According to DFT (PBEsol), RuIn3 in P4_2/mnm (ε_biax = -1.5% in the (110) plane) has an energy relative to the unstrained cell of 6.080 meV/atom and a mean in-plane stress, positive in tension of -2.831 GPa.
According to DFT (PBEsol), AgCu2BiF8 in I-4 (-3.6% strain along the [110] axis, no transverse cell relaxation) has an energy relative to the unstrained cell of 10.27 meV/atom and a uniaxial stress, positive in tension of -6.016 GPa.
According to MACE-MPA-0 (machine-learned potential), MgCd4Zn3S8 in P3m1 (-1.6% [0001] uniaxial strain) has an energy relative to the unstrained cell of 1.554 meV/atom and a uniaxial stress, positive in tension of -1.304 GPa.
According to DFT (r2SCAN), CuAgCdGeSe2Te2 in P1 (+2% strain along the [010] axis, no transverse cell relaxation) has an energy relative to the unstrained cell of 2.134 meV/atom and a uniaxial stress, positive in tension of 1.329 GPa.